{"compound": "rhombohedral Mg4PtSi2 (magnesium platinum silicide)", "space_group": "R-3m, No. 166", "method": "DFT-r2SCAN", "real dielectric function ε_1(633 nm)": 6.0, "absorptive part ε_2 of the complex permittivity for 633 nm light": 12}
{"compound": "orthorhombic BaSr2Zn4 intermetallic", "space_group": "Immm, No. 71", "method": "DFT-r2SCAN", "real dielectric function ε_1(633 nm)": -11, "absorptive part ε_2 of the complex permittivity for 633 nm light": 8.3}
{"compound": "La2Ni3PtSi4", "space_group": "P-4m2", "method": "DFT-r2SCAN", "real dielectric function ε_1(633 nm)": 1.4, "absorptive part ε_2 of the complex permittivity for 633 nm light": 13}
{"compound": "hexagonal Ni5CuGa3 intermetallic", "space_group": "P63/mcm, No. 193", "method": "DFT-r2SCAN", "real dielectric function ε_1(633 nm)": -5.9, "absorptive part ε_2 of the complex permittivity for 633 nm light": 11}